First-principles data

KSbS2 in C2/c was studied in PBEsol, where its ε(0) equals 15.